Simulation summary

DFT-r2SCAN predicts that As segregated at the Σ5 (210)[001] symmetric tilt grain boundary in bcc Mo (solute swapped for a Mo atom 0.3 Å from the plane of the boundary, one per 0.89 nm² of boundary area) (remark: this method missed its lab check) has an impurity segregation energy with respect to the substitutional position in bulk Mo (negative = attractive) of -1.61 eV.